Simulation summary

Q: What does RPBE//r²SCAN+rVV10 give for the reaction Fe* + 3 F* + Al(CH3)3(g) → Fe vacancy + FeF2(CH3)(g) + AlF(CH3)2(g) at a top Fe atom (originally bonded to 5 F) on FeF3(01-12) at its fivefold site (A = 1.33 nm² per surface cell) (remark: r2SCAN+rVV10 missed its lab check on which materials etch)?
A: The overall energy of reaction per atom etched is 1.37 eV.

Task: estimate the r²SCAN+rVV10 result for the reaction Ga* + 3 F* + 2 HCOOH(g) → GaF(HCOO)2(g) + 2 HF(g) at the added Ga atom (originally bonded to 6 F) on GaF3(01-12) with one added GaF3 unit (A = 2.01 nm² per surface cell) (remark: this method missed its lab check on which materials etch).
Answer: overall energy of reaction per atom etched 2.39 eV

Q: What does rev-vdW-DF2//r²SCAN+rVV10 give for the reaction Sc* + 3 F* + 3 SiI4(g) → Sc vacancy + ScI3(g) + 3 SiFI3(g) at a top Sc atom (originally bonded to 6 F) on ScF3(100) surface at a six-coordinate site (A = 1.62 nm² per surface cell) (remark: r2SCAN+rVV10 missed its lab check on which materials etch; includes a rearrangement of the surface; the vacancy's form may be peculiar to r2SCAN+rVV10)?
A: The overall energy of reaction per atom etched is 3.67 eV.

Q: What does RPBE//r²SCAN+rVV10 give for the etch reaction MgF2(s) + 2 Htfac(g) → Mg(tfac)2(g) + 2 HF(g) (tfac = trifluoroacetylacetonate) of MgF2 (bulk) (space group P42/mnm) (remark: only r2SCAN+rVV10 has a lab check's verdict)?
A: The overall energy of reaction per atom etched is 1.75 eV.

Q: What does HSE06-D3(BJ)//r²SCAN+rVV10 give for the reaction Zr* + 4 F* + 4 Hhfac(g) → Zr vacancy + Zr(hfac)4(g) + 4 HF(g) at a top Zr atom (originally bonded to 6 F) on amorphous ZrF4 (1.39 nm² cell) (remark: r2SCAN+rVV10 missed its lab check on which materials etch; one site of one small amorphous model)?
A: The overall energy of reaction per atom etched is 2.33 eV.

Q: What does ωB97M-V//r²SCAN+rVV10 give for the etch reaction CaF2(s) + CO(g) → CaF2(CO)(g) of bulk CaF2 (space group Fm-3m) (remark: only r2SCAN+rVV10 has a lab check's verdict)?
A: The overall energy of reaction per atom etched is 4.28 eV.

Task: estimate the HSE06-D3(BJ)//r²SCAN+rVV10 result for the reaction Al* + 3 F* + 2 iPrOH(g) → Al vacancy + AlF(OiPr)2(g) + 2 HF(g) at a top Al atom (originally bonded to 5 F) on alpha-AlF3 (01-12), 5-fold coordinated site (A = 1.92 nm² per surface cell) (remark: r2SCAN+rVV10 missed its lab check on which materials etch).
Answer: overall energy of reaction per atom etched 6.12 eV

Q: What does RPBE//r²SCAN+rVV10 give for the reaction Hf* + 4 F* + 2 Al(CH3)3(g) → Hf vacancy + HfF2(CH3)2(g) + 2 AlF(CH3)2(g) at a top Hf atom (originally bonded to 6 F) on HfF4 surface with (-111) orientation (A = 1.78 nm² per surface cell) (remark: r2SCAN+rVV10 missed its lab check on which materials etch)?
A: The overall energy of reaction per atom etched is 1.59 eV.

Q: What does rev-vdW-DF2//r²SCAN+rVV10 give for the reaction Mg* + 2 Cl* + 2 SMe2(g) → Mg vacancy + MgCl2(SMe2)2(g) at a top Mg atom (originally bonded to 5 Cl) on MgCl2(10-14) (1.56 nm² cell) (remark: not checked against measurements)?
A: The overall energy of reaction per atom etched is 1.30 eV.

Q: What does ωB97M-V//r²SCAN+rVV10 give for the reaction Li* + F* + N2H4(g) → Li vacancy + LiF(N2H4)(g) at a top Li atom (originally bonded to 5 F) on LiF surface with (100) orientation (A = 1.18 nm² per surface cell) (remark: not checked against measurements)?
A: The overall energy of reaction per atom etched is 3.06 eV.

Task: estimate the r²SCAN+rVV10 result for the reaction La* + 3 Cl* + PEt3(g) → La vacancy + LaCl3(PEt3)(g) at a top La atom (originally bonded to 8 Cl) on LaCl3 surface with (10-10) orientation (A = 1.96 nm² per surface cell) (remark: not checked against measurements).
Answer: overall energy of reaction per atom etched 3.57 eV

Task: estimate the r²SCAN+rVV10 result for the etch reaction BaF2(s) + 2 pyridine(g) → BaF2(py)2(g) (py = pyridine) of BaF2 (bulk) (space group Fm-3m).
Answer: overall energy of reaction per atom etched 2.59 eV

Task: estimate the rev-vdW-DF2//r²SCAN+rVV10 result for the reaction Ni* + 2 F* + H(Me2amd)(g) → Ni vacancy + NiF(Me2amd)(g) + HF(g) (Me2amd = N,N'-dimethylacetamidinate) at a top Ni atom (originally bonded to 5 F) on NiF2(110) (1.20 nm² cell) (remark: r2SCAN+rVV10 missed its lab check on which materials etch; its electronic state is in doubt).
Answer: overall energy of reaction per atom etched 3.65 eV

Task: estimate the r²SCAN+rVV10 result for the reaction Hf* + 4 Cl* + 2 CNCH3(g) → Hf vacancy + HfCl4(CNCH3)2(g) at a top Hf atom (originally bonded to 4 O and 3 Cl) on chlorinated m-HfO2(-111) with 9.2 Cl/nm² (A = 1.31 nm² per surface cell) (remark: not checked against measurements; includes the strain of a crowded layer; may include a rearrangement of the surface).
Answer: overall energy of reaction per atom etched -0.12 eV

Task: estimate the r²SCAN+rVV10 result for the reaction Sn* + 4 F* + CH3SH(g) → Sn vacancy + SnF3(SCH3)(g) + HF(g) at a top Sn atom (originally bonded to 6 F) on SnF4 surface with (001) orientation (A = 1.65 nm² per surface cell) (remark: this method missed its lab check on which materials etch).
Answer: overall energy of reaction per atom etched 4.22 eV

Q: What does HSE06-D3(BJ)//r²SCAN+rVV10 give for the reaction Pd* + 2 Cl* + 2 PEt3(g) → Pd vacancy + PdCl2(PEt3)2(g) at a top Pd atom (originally bonded to 4 Cl) on (110)-oriented α-PdCl2 (A = 1.55 nm² per surface cell) (remark: not checked against measurements)?
A: The overall energy of reaction per atom etched is 0.23 eV.

Task: estimate the r²SCAN+rVV10 result for the etch reaction MnCl2(s) + en(g) → MnCl2(en)(g) (en = ethylenediamine) of MnCl2 (bulk) (space group R-3m).
Answer: overall energy of reaction per atom etched 0.35 eV

Task: estimate the r²SCAN+rVV10 result for the reaction W* + 3 CO(g) → W(CO)3(g) at the added W atom (originally bonded to 4 W) on adatom on W(110) (A = 1.77 nm² per surface cell) (remark: not checked against measurements).
Answer: overall energy of reaction per atom etched 0.17 eV

Q: What does HSE06-D3(BJ)//r²SCAN+rVV10 give for the etch reaction 1/2 Cu2O(s) + H(Me2amd)(g) → Cu(Me2amd)(g) + 0.5 H2O(g) (Me2amd = N,N'-dimethylacetamidinate) of Cu2O (bulk) (space group Pn-3m) (remark: only r2SCAN+rVV10 has a lab check's verdict)?
A: The overall energy of reaction per atom etched is 2.60 eV.

Task: estimate the HSE06-D3(BJ)//r²SCAN+rVV10 result for the reaction Zr* + 4 F* + 3 Hdmae(g) → Zr vacancy + ZrF(dmae)3(g) + 3 HF(g) (dmae = 2-dimethylaminoethoxide) at a top Zr atom (originally bonded to 6 F; already out on the surface, 6.4 Å from its lattice site) on fluorinated monoclinic ZrO2(-111), with 18.0 F per nm² (in a rebuilt form of the surface, 1.33 nm² cell) (remark: r2SCAN+rVV10 missed its lab check on which materials etch; the surface has many rebuilt forms, and lower ones may exist; the surface is metastable, as it has a lower form).
Answer: overall energy of reaction per atom etched 2.64 eV

Task: estimate the r²SCAN+rVV10 result for the reaction Sr* + 2 F* + PMe3(g) → Sr vacancy + SrF2(PMe3)(g) at a top Sr atom (originally bonded to 7 F) on SrF2 surface with (111) orientation (A = 1.29 nm² per surface cell) (remark: not checked against measurements).
Answer: overall energy of reaction per atom etched 6.01 eV

Q: What does r²SCAN+rVV10 give for the reaction Pb* + 2 F* + 2 CH3OH(g) → Pb vacancy + Pb(OCH3)2(g) + 2 HF(g) at a top Pb atom (originally bonded to 7 F) on β-PbF2(111) (1.35 nm² cell) (remark: this method missed its lab check on which materials etch; may include a rearrangement of the surface; the vacancy's form may be peculiar to r2SCAN+rVV10)?
A: The overall energy of reaction per atom etched is 3.84 eV.

Q: What does ωB97M-V//r²SCAN+rVV10 give for the etch reaction ZnF2(s) + NMe3(g) → ZnF2(NMe3)(g) of bulk ZnF2 (space group P42/mnm) (remark: only r2SCAN+rVV10 has a lab check's verdict)?
A: The overall energy of reaction per atom etched is 1.64 eV.

Q: What does rev-vdW-DF2//r²SCAN+rVV10 give for the reaction Mg* + 2 iPrOH(g) → Mg vacancy holding 2 H + Mg(OiPr)2(g) at a top Mg atom (originally bonded to 5 O) on clean (100) surface of MgO (A = 1.41 nm² per surface cell) (remark: r2SCAN+rVV10 missed its lab check on which materials etch)?
A: The overall energy of reaction per atom etched is 2.64 eV.